Task: estimate the PBE0-D3(BJ)//ωB97X-D3(BJ) result for gaseous GaMe3(AsH3) (name: (arsine)trimethylgallium) (remark: not checked against measurements; the ion is at best metastable).
Answer: vertical detachment energy (VDE) of the anion 1.50 eV

Q: What does rev-vdW-DF2 give for the (110) face of Al₂Cu [I4/mcm] (outer planes as cut: Al2/Al/Cu2/Al at depths of 0.0/1.4/2.1/2.9 Å, axes: 6.0 × 6.0 × 4.9 Å) (remark: not checked against measurements)?
A: The work function φ is 4.5 eV.

Task: estimate the HISS + transition-state theory with r2SCAN prefactors result for missing oxygen atom in amorphous In-Ga-Zn oxide with In, Ga and Zn in the atomic ratio 3:1:1 (number of atoms: 168, sample index: 6) (remark: a learned potential made the glass; not checked against measurements).
Answer: log10 of the effective defect diffusivity in cm²/s at 300 °C, Fermi level at the conduction band minimum, including trapping at charge 0 -17.0 and log10 of the effective defect diffusivity in cm²/s at 400 °C, Fermi level at the conduction band minimum, including trapping at charge 0 -14.5

Q: What does r2SCAN meta-GGA give for F-doped β-Ga₂O₃ (C2/m, 1.67% of O sites substituted, 9.5×10²⁰ cm⁻³) (periodic neutral impurity centers of Cs symmetry, first shell of 3 Ga with 1 in tetrahedral coordination, pristine r2SCAN lattice vectors, non-SOC calculation) (remark: the same calculation in HSE06 missed its lab check; another form is close in energy, and other methods may prefer it)?
A: The computed bandgap shift upon doping, measured between the host-like band edges is -0.059 eV.